First-principles data

A Cu interstitial defect in ordered Hf0.5Zr0.5O2 in Pc, No. 7 (an ordered alloy, in the lowest form on its migration path) was studied in HSE (remark: a rival form or path lies close; the supercell may bias an open shell's anisotropy; not checked against measurements), where its P_min (q = +2, E_F at VBM), lowest principal value of the elastic dipole tensor P_ij (P > 0 for expansion) equals 10.8 eV, its middle of the three eigenvalues of the elastic dipole P, charge state q = +2, Fermi level pinned at the VBM, P > 0 for expansion equals 11.5 eV and its largest eigenvalue of the defect force-dipole tensor at charge +2, with the Fermi level at the valence band edge (positive when the defect expands the lattice) equals 24.2 eV.

Within ωB97M-V//r2SCAN+rVV10, the reaction Mg(acnac)2* + 2 H* (on O) → Mg vacancy holding 2 H + Mg(acnac)2(g) (acnac = 4-iminopent-2-en-2-olate) at a top Mg atom (originally bonded to 5 O) on clean MgO(100) surface (1.41 nm² cell) (remark: not checked against measurements) is found to have a ΔE_des of the etch product of 2.91 eV.

inward hopping of C at the Si termination of CoSi2(111) (2.0 C atoms/nm², from its most stable site on the surface to that up to 2.58 Å deep) was studied in r2SCAN+rVV10 on rescaled rev-vdW-DF2 geometries (remark: not checked against measurements; the thin clean slab is slightly more stable with its upper planes slid), where its overall energy barrier without zero-point correction equals 0.02 eV.

the reaction RhO(cod)* → RhO* + cod* on Rh(211) (cod: 1,5-cyclooctadiene) was studied in r2SCAN+rVV10//rev-vdW-DF2 (remark: this method puts whole depositions too far uphill; the slab's lower magnetic state isn't used), where its ΔE_rxn (species adsorbed separately) equals -0.44 eV.